First-principles data

## Mg₄Ti₅N₉ (C2/m, #12), start: r²SCAN
G0W0 from r2SCAN results
Z(E_F) from r2SCAN-based G0W0: 0.64
Fermi-level band narrowing in r2SCAN-based single-shot GW: -3 %
G0W0 occupied bandwidth (r2SCAN starting point): 7.71 eV

## KMoO2F (P3121), start: r²SCAN
G0W0 from r2SCAN results
Z(E_F) from r2SCAN-based G0W0: 0.60
Fermi-level band narrowing in r2SCAN-based single-shot GW: 6 %
G0W0 occupied bandwidth (r2SCAN starting point): 1.45 eV

## Zr₈S₁₃Cl (R3, #146), start: r²SCAN
G0W0 from r2SCAN results
Z(E_F) from r2SCAN-based G0W0: 0.67
Fermi-level band narrowing in r2SCAN-based single-shot GW: -5 %
G0W0 occupied bandwidth (r2SCAN starting point): 0.95 eV

## LiCaNb₂O₆ (R3, #146), start: r²SCAN
G0W0 from r2SCAN results
Z(E_F) from r2SCAN-based G0W0: 0.60
Fermi-level band narrowing in r2SCAN-based single-shot GW: 9 %
G0W0 occupied bandwidth (r2SCAN starting point): 0.48 eV

## LaYSb₂Te₂ (P4mm, #99), start: r²SCAN
G0W0 from r2SCAN results
Z(E_F) from r2SCAN-based G0W0: 0.75
Fermi-level band narrowing in r2SCAN-based single-shot GW: -11 %
G0W0 occupied bandwidth (r2SCAN starting point): 5.31 eV